r2SCAN meta-GGA gives rhombohedral Sc2MgRh4Ga intermetallic (R-3m, #166) an interband imaginary permittivity ε″ at 3 eV of 9.4 and an interband imaginary permittivity ε″ at 5 eV of 12. r2SCAN meta-GGA gives hexagonal yttrium palladium aluminum silicide (Y3PdAl3Si2) (P-62m, #189) a wavelength of the dip in reflectivity of 500 nm and a reflectance at the dip minimum of 48 %.